## InGa4AlN6 (space group #8)
SevenNet-l3i5 (machine-learned potential) results
Debye temperature from elastic constants: 558.6 K

## Mg3H4O5 (space group #164), -1% [1-100] uniaxial strain
SevenNet-l3i5+D3(BJ) (machine-learned potential) results
E_strained − E_unstrained: 0.407 meV atom⁻¹
uniaxial stress (tension positive): -1.585 GPa